First-principles data

We ran r²SCAN on CaLi₂Se₄U [P2/m] and found that its mean Bader basin volume (Li) is 4.2 Å³, its mean Bader basin volume (Ca) is 13.5 Å³, its mean Bader basin volume (U) is 20.7 Å³ and its mean Bader basin volume (Se) is 37.0 Å³. We ran r2SCAN+U on Cd2MnSbO6 [C2/m] and found that its mean Bader basin volume (Cd) is 14.1 Å³, its mean Bader basin volume (Mn) is 8.1 Å³, its mean Bader basin volume (Sb) is 8.8 Å³ and its mean Bader basin volume (O) is 12.0 Å³. We ran r²SCAN on ScPtAg [Cmcm] and found that its mean Bader basin volume (Sc) is 10.1 Å³, its mean Bader basin volume (Pt) is 23.6 Å³ and its mean Bader basin volume (Ag) is 18.7 Å³. When Rb5LaO4 [Pmmn] is calculated with r2SCAN+rVV10, the mean Bader basin volume (Rb) is 28.0 Å³, the mean Bader basin volume (La) is 24.4 Å³ and the mean Bader basin volume (O) is 21.7 Å³. We ran r²SCAN on CuNiPt₆ [P4/mmm] and found that its mean Bader basin volume (Ni) is 9.8 Å³, its mean Bader basin volume (Pt) is 15.9 Å³ and its mean Bader basin volume (Cu) is 9.9 Å³. When Cl₅InNp [C2/c] is calculated with r2SCAN+U, the mean Bader basin volume (In) is 32.0 Å³, the mean Bader basin volume (Np) is 18.7 Å³ and the mean Bader basin volume (Cl) is 34.7 Å³. We ran r2SCAN+rVV10 on Br₆SiY₄ [Pbam] and found that its mean Bader basin volume (Y) is 16.2 Å³, its mean Bader basin volume (Si) is 33.7 Å³ and its mean Bader basin volume (Br) is 37.9 Å³. When Ca₂Ga₄Ni₅ [Fmmm] is calculated with r²SCAN, the mean Bader basin volume (Ca) is 13.6 Å³, the mean Bader basin volume (Ni) is 16.5 Å³ and the mean Bader basin volume (Ga) is 16.5 Å³. We ran r²SCAN on AgCdCsO₂ [Cmme] and found that its mean Bader basin volume (Cs) is 35.7 Å³, its mean Bader basin volume (Ag) is 21.1 Å³, its mean Bader basin volume (Cd) is 16.0 Å³ and its mean Bader basin volume (O) is 16.6 Å³. We ran r²SCAN on AlIrV₂ [F4̄3m] and found that its mean Bader basin volume (V) is 10.9 Å³, its mean Bader basin volume (Ir) is 27.2 Å³ and its mean Bader basin volume (Al) is 6.3 Å³. When K₂SO₃ (potassium sulphite) [P3̄m1] is calculated with r²SCAN, the mean Bader basin volume (K) is 19.7 Å³, the mean Bader basin volume (S) is 14.8 Å³ and the mean Bader basin volume (O) is 17.4 Å³. We ran r²SCAN on C₂Cl₅Pu₄ [Immm] and found that its mean Bader basin volume (Pu) is 21.4 Å³, its mean Bader basin volume (C) is 13.2 Å³ and its mean Bader basin volume (Cl) is 27.1 Å³. We ran r²SCAN on RbK₂CmV₂O₈ [P3̄m1] and found that its mean Bader basin volume (Rb) is 26.8 Å³, its mean Bader basin volume (K) is 19.5 Å³, its mean Bader basin volume (Cm) is 17.2 Å³, its mean Bader basin volume (V) is 7.6 Å³ and its mean Bader basin volume (O) is 17.9 Å³. We ran r²SCAN on Eu3Pd2P4 [C2/m] and found that its mean Bader basin volume (Eu) is 18.7 Å³, its mean Bader basin volume (Pd) is 20.9 Å³ and its mean Bader basin volume (P) is 21.1 Å³. We ran r2SCAN+rVV10 on CsKSe₂SnTe [P1̄] and found that its mean Bader basin volume (Cs) is 40.2 Å³, its mean Bader basin volume (K) is 23.3 Å³, its mean Bader basin volume (Sn) is 23.2 Å³, its mean Bader basin volume (Te) is 49.0 Å³ and its mean Bader basin volume (Se) is 46.4 Å³. When BaIr₂Zn₃ [Cmcm] is calculated with r²SCAN, the mean Bader basin volume (Ba) is 26.1 Å³, the mean Bader basin volume (Ir) is 22.9 Å³ and the mean Bader basin volume (Zn) is 14.9 Å³.